| Crystal | Space group | Functional | Electric field gradient V_zz at Tl [×10²¹ V/m²] | Thallium electric field gradient (EFG) asymmetry parameter | Electric field gradient V_zz at Ca [×10²¹ V/m²] | Calcium electric field gradient (EFG) asymmetry parameter | Absolute value of the nuclear quadrupole coupling constant of calcium [MHz] | Highest-frequency Ca NQR line [MHz] |
|---|---|---|---|---|---|---|---|---|
| TlCaTeBr | R3m | r2SCAN+rVV10 | -5.92 | 0.00 | 0.53 | 0.00 | 0.521 | 0.112 |